lutetium carbide Lu3C2 (P-3m1), in the Sc3C2 lattice; r2SCAN+SOC; electronic density of states near the Fermi level (within about 0.2 eV): 0.620 states/eV per atom
intermetallic Nb2CoIrNi8 (P-4m2), under uniaxial strain of +0.8% in the [100] direction; PET-OMat-S (machine-learned potential); V/N: 12.2 Å³/atom
cobalt silicide CoSi2 (I4/mcm); HSE06 hybrid DFT (remark: doubtful: it includes the strain energy of another functional's geometry); formation enthalpy: -0.17 eV/atom [measured: CoSi2 (CaF2 type, Fm-3m): formation enthalpy -23.6 kcal/mol (298 K)]
Cd2HgSSe2 (P-3m1); PET-OMAD-S (machine-learned potential); V/N: 21.6 Å³/atom
intermetallic TiNb4 (I4/m); PET-MAD-S 1.6 (machine-learned potential); modulus of rigidity (Hill average): 20.87 GPa; E_VRH: 59.19 GPa; c11: 149.5 GPa; c12: 105.7 GPa; c13: 102.8 GPa; c33: 159.5 GPa
hafnium titanium iron antimonide HfTiFe3Sb2 (R3m), in the HfTiFe3As2 lattice; DFT (PBEsol); computed smallest direct gap: 0.913 eV
intermetallic Nb3Cu (P4/nmm); HSE12; electronic density of states near the Fermi level (within about 0.2 eV): 0.617 states/eV per atom
copper indium hafnium oxide CuInHf2O6 (R3); GW (G0W0@PBEsol); computed band gap Eg: 2.33 eV
Mn2Ta2CSi2 (I4/mmm); r2SCAN meta-GGA (remark: doubtful); formation enthalpy: -0.33 eV/atom
SnHg2Zn2Se5 (R3m); r2SCAN meta-GGA; formation enthalpy: -0.43 eV/atom
SiSn (Pnnm); GFN1-xTB (tight binding); V/N: 27.1 Å³/atom
yttrium scandium tantalum oxide YScTa2O8 (I-4); HSE06 hybrid DFT; V/N: 11.6 Å³/atom